First-principles data

Bi1 O2 Te1 Y1 (#11) was studied in optPBE-vdW, where its average electron effective mass equals 0.80 m0. Within LDA, Zr2Co3NiSi4 (P-4m2) is found to have a C33 of 348.8 GPa, a C44 of 122.8 GPa, a maximum site-projected spin moment of 0.000 μ_B, a Poisson's ratio (Voigt–Reuss–Hill average) of 0.271, a v<sub>L</sub> (polycrystal) of 7.215 km s⁻¹ and an aggregate shear-wave velocity V<sub>S</sub> of 4.042 km s⁻¹. O3 Sr1 (#113) was studied in MACE-MPA-0 (machine-learned potential), where its C11 equals 80.27 GPa, its C12 equals 127.9 GPa, its C13 equals 27.52 GPa, its C33 equals 139.5 GPa and its C44 equals 6.92 GPa. Within r2SCAN, Bi1 Li1 Mn1 (#129) (remark: not the ground state) is found to have a v<sub>L</sub> (polycrystal) of 3.144 km s⁻¹, an aggregate shear-wave velocity V<sub>S</sub> of 1.825 km s⁻¹ and a Debye temperature (elastic) of 205.9 K. Cr2 Ge2 Sc1 (#139) (biaxially strained by -1.5% in the (001) plane, cell otherwise fixed) was studied in HSE06, where its density of states within about 0.2 eV of the Fermi energy equals 0.248 states/eV per atom, its maximum site-projected spin moment equals 3.525 μ_B, its E(ε) − E(0) equals 5.187 meV per atom and its ⟨σ<sub>∥</sub>⟩ (tension positive) equals -3.289 GPa. Sn3S (Pmm2) was studied in PET-OMAD-S (machine-learned potential), where its average volume per atom equals 25.8 Å³/atom. Within PET-OMat-S (machine-learned potential), Au1 Cu1 Hf2 Sc4 (#47) (+4.5% [010]/[001] shear strain) is found to have an E(ε) − E(0) of 7.159 meV per atom and a σ<sub>shear</sub> of 2.452 GPa. Within HSE06, Sr2ScNbO6 (Fm-3m) is found to have an average volume per atom of 13.2 Å³/atom.